Computed values

Task: estimate the rev-vdW-DF2 result for the reaction CHCCHCHO* → CHCCHCO* + H* on Rh(100) (remark: not checked against measurements).
Answer: reaction energy (each species adsorbed separately) 0.07 eV

Task: estimate the r²SCAN+rVV10//rev-vdW-DF2 result for the reaction CH3F* → CH3* + F* on Al/Cu-terminated η2-CuAl(001) (axes b < c < a) (remark: not checked against measurements).
Answer: reaction energy (each species adsorbed separately) -2.69 eV

Task: estimate the rev-vdW-DF2 result for the CHCHCHCC + O → CCHCHCC + OH reaction with all species adsorbed on Ir(100) (remark: not checked against measurements).
Answer: reaction energy (each species adsorbed separately) 0.19 eV